DFT results

1. Ca3Mg (P63/mmc): r²SCAN net magnetization 0.016 T, spin polarization at EF 13 %
2. Fe2Ni (P-3m1): r²SCAN worst-axis ρ0λ 9.33 ×10⁻¹⁶ Ω m², spin polarisation of the current 60 %